Simulation summary

According to DFT (r2SCAN), SrMg5In2 (Immm) has a small-sphere absorption in water over the 400–700 nm range of 12 μm²/μm³ and a small-sphere absorption in water over the 700–1350 nm range of 4.5 μm²/μm³. According to DFT (r2SCAN), ordered Mg0.5Zn0.5ZrRh2 (R-3m) has a small-sphere absorption in water over the 400–700 nm range of 15 μm²/μm³ and a small-sphere absorption in water over the 700–1350 nm range of 4.9 μm²/μm³. According to r2SCAN+rVV10, RuBi4 (P4/nbm) has a small-sphere absorption in water over the 400–700 nm range of 9.0 μm²/μm³ and a small-sphere absorption in water over the 700–1350 nm range of 4.6 μm²/μm³. At the DFT (r2SCAN) level, LaZnGa (P6_3/mmc) shows a small-sphere absorption in water over the 400–700 nm range of 19 μm²/μm³ and a small-sphere absorption in water over the 700–1350 nm range of 6.4 μm²/μm³. According to DFT (r2SCAN), Zr2Mo2C3 (C2/m) has a small-sphere absorption in water over the 400–700 nm range of 13 μm²/μm³ and a small-sphere absorption in water over the 700–1350 nm range of 5.5 μm²/μm³. According to DFT (r2SCAN), Ba2Rh4BiSb3 (P-4m2) has a small-sphere absorption in water over the 400–700 nm range of 27 μm²/μm³ and a small-sphere absorption in water over the 700–1350 nm range of 8.0 μm²/μm³. At the DFT (r2SCAN) level, ScGaGe2 (I4/mmm) shows a small-sphere absorption in water over the 400–700 nm range of 7.3 μm²/μm³ and a small-sphere absorption in water over the 700–1350 nm range of 2.7 μm²/μm³. At the DFT (r2SCAN) level, CuNi4S8 (F-43m) shows a small-sphere absorption in water over the 400–700 nm range of 19 μm²/μm³ and a small-sphere absorption in water over the 700–1350 nm range of 4.6 μm²/μm³. According to DFT (r2SCAN), La2Cu3Al (P63/mmc) has a small-sphere absorption in water over the 400–700 nm range of 16 μm²/μm³ and a small-sphere absorption in water over the 700–1350 nm range of 3.5 μm²/μm³. At the DFT (r2SCAN) level, Ag3Au (Pmmm) shows a small-sphere absorption in water over the 400–700 nm range of 45 μm²/μm³ and a small-sphere absorption in water over the 700–1350 nm range of 0.72 μm²/μm³. At the DFT (r2SCAN) level, ordered PdIn0.25Al0.75 (R3) shows a small-sphere absorption in water over the 400–700 nm range of 17 μm²/μm³ and a small-sphere absorption in water over the 700–1350 nm range of 5.3 μm²/μm³. According to r2SCAN+rVV10, Ca2FeRuB2 (P-4m2) has a small-sphere absorption in water over the 400–700 nm range of 24 μm²/μm³ and a small-sphere absorption in water over the 700–1350 nm range of 8.8 μm²/μm³. According to DFT (r2SCAN), Rh2CuZn (C2/m) has a small-sphere absorption in water over the 400–700 nm range of 16 μm²/μm³ and a small-sphere absorption in water over the 700–1350 nm range of 3.2 μm²/μm³. According to DFT (r2SCAN), La2Cu2Ga3 (Cmcm) has a small-sphere absorption in water over the 400–700 nm range of 16 μm²/μm³ and a small-sphere absorption in water over the 700–1350 nm range of 6.2 μm²/μm³. According to DFT (r2SCAN), Pr3Ni6Si2 (Im-3m) has a small-sphere absorption in water over the 400–700 nm range of 16 μm²/μm³ and a small-sphere absorption in water over the 700–1350 nm range of 3.1 μm²/μm³. According to DFT (r2SCAN), TmHg3 (P6_3/mmc) has a small-sphere absorption in water over the 400–700 nm range of 20 μm²/μm³ and a small-sphere absorption in water over the 700–1350 nm range of 3.0 μm²/μm³.